Calculated properties

Calculations on PtNiAl₃ [P3m1, trigonal] with WC yield a theoretical VBM–CBM gap of 0.00 eV.
With hybrid DFT (HSE06), we obtain for a neutral Sr vacancy in Sr2Pd4CuSi3 [P-4m2] (30-atom cell) a DOS within ~0.4 eV of EF of 0.404 states/eV per atom.